free-standing (100) slab of antipolar orthorhombic (Pbca) Hf<sub>0.5</sub>Zr<sub>0.5</sub>O<sub>2</sub> with 5 cation layers, indexed on a 10.0 × 5.2 × 5.1 Å cell, Hf and Zr in alternate planes, bare by r²SCAN+rVV10 (remark: not checked against measurements) => surface stress along the 5.06 Å cell edge (tensile positive) 0.74 N/m, diagonal component of the surface stress tensor perpendicular to the 5.06 Å lattice vector (tension taken as positive) 1.44 N/m, absolute shear surface stress along the 5.06 Å lattice vector 2.76 N/m
unsupported 6-cation-layer (100) slab cleaved from ferroelectric o-ZrO<sub>2</sub> (Pca21), polar axis c, with 1 HCl taken up on each face per 26 Å² cell by r²SCAN+rVV10 (remark: not checked against measurements) => surface stress along the 5.06 Å cell edge (tensile positive) -1.94 N/m, diagonal component of the surface stress tensor perpendicular to the 5.06 Å lattice vector (tension taken as positive) -2.15 N/m, absolute shear surface stress along the 5.06 Å lattice vector 2.26 N/m